First-principles data

optB88-vdW gives a (110)-oriented ordered Ba0.5Sr0.5O surface (space group P4/mmm, tetragonal) (13.6 Å film) an electron affinity of 1.5 eV.
DFT (r2SCAN) predicts that a (110)-oriented CoPtAl2 surface (space group P4/mmm, tetragonal) (4.2 Å film) has a net moment of 0.3 μB per atom.
hybrid DFT (HSE06) predicts that a (100)-oriented GaAl2As3 surface (space group I-4m2, tetragonal) (8.0 Å film) has an electron affinity of 3.9 eV.
DFT-PBE predicts that a (111) film of LiZn (about 11 Å thick, with Au for the outermost Li) has a calculated band gap of 0.0 eV.